DFT results

Within r²SCAN, cubic dimagnesium germanide (uniaxial [001] strain of +2%) is found to have a median energy of the optical transitions of 3.194 eV, an energy relative to the unstrained cell of 3.001 meV/atom and a uniaxial stress, positive in tension of 2.309 GPa.
Within PBEsol, CsKTeF6 (P312) (+3.6% shear strain between [0001] and [11-20]) is found to have a median energy of the optical transitions of 8.439 eV, an energy relative to the unstrained cell of 0.707 meV/atom and a shear stress of 0.261 GPa.